crystal  symmetry  case  theory  remark  conduction-band effective mass [m₀]
sulfur (S)  R3̄, #148  at 1.5 gigapascals  HSE06+D3  doubtful  0.93
CrKLiO₄  I4̄, #82  +1% biaxial strain parallel to (001)  GGA-PBEsol  doubtful  4.47
Br₅Cs₂Sc  P4/mmm, #123  -  r²SCAN  doubtful  2.72
MgMnO₆Te  P312, #149  at 4 gigapascals  LDA  not the ground state  0.90
CsAsH4  C2  -  GGA-PBEsol  -  0.43
C₁₂H₁₄Cl₄N₄O₂Pt  P1̄, #2  at 6 gigapascals  LDA  -  2.16
α-V2O5  Pmmn  +4.5% shear strain between [001] and [010]  GGA-PBEsol  -  2.70
H₂OSe  Pca2₁, #29  -  HSE06+D3  -  0.53
LuNO₂Ti  Imma, #74  -  r²SCAN  -  0.67
Cd₃MgSSe₃  P3m1, #156  -3% biaxial strain parallel to (0001)  vdW-DF3-opt1  -  0.10
C₆HF₅O  Cc, #9  uniaxially strained by -2% along [100]  r2SCAN+D3(BJ)  -  0.65
AlN  Fm-3m  +1.5% uniaxial strain along [001]  MN12-L  -  0.36
AgC₂Rb  P4₂/mmc, #131  lattice parameters set to CsAgC₂ values  LDA  doubtful: it relaxed to a cell whose proportions differ from the given one's by over 8%  0.41
NaNbI5Cl  P1  -  GGA-PBEsol  doubtful  0.91
S₆Sn₂Zr  P3̄m1, #164  -  SG4  -  0.62
Cd3MgS2Te2  Pmm2  -0.8% biaxial strain in the (100) plane  BLYP+D3  -  0.12
AgK₅O₂Se  P4/mmm, #123  uniaxially strained by +1% along [001]  PBEsol+D3  -  0.46
Hg₂LiS₄Tl  I4̄2m, #121  -  GGA-PBEsol  -  0.09
O₆Pd₂SeTe  Cm, #8  uniaxially strained by +2% along [010]  mBEEF  doubtful  0.99
Ge₂H₄O₂SSe  Pc, #7  at 3 gigapascals  r2SCAN+D3(BJ)-ATM  -  0.82
spinel ZnGa2O4  Fd-3m  -  GGA-PBEsol  -  0.23
BaNaNbO₆Pb  F4̄3m, #216  -  TPSS  -  0.28
Sn5SiN8  R-3m  -  GLLB-SC  -  0.15
Cs₃O₄Sb  Imm2, #44  -  BEEF-vdW  -  0.46
MoS₄Te₂W₂  Cm, #8  -  rev-vdW-DF2  -  0.64
AgIn₂NaS₄  I4̄2m, #121  -  LDA  -  0.16
Cl₂HK  R3̄m, #166  -  BEEF-vdW  -  0.54
La₄O₈Pd  Cmmm, #65  -  r²SCAN  doubtful  1.61
C2H12Ga2N2  P21/c  at 4 GPa  rVV10  -  1.43
C₂H₆Cl₅TaS  Cmc2₁, #36  -  rVV10  doubtful  4.40
C₃H₉ClSi  P2₁/m, #11  +5.4% shear deformation between [001] and [010]  r2SCAN+D3(BJ)  -  0.54
I₆MgNaSb  P312, #149  -  AM05  -  0.95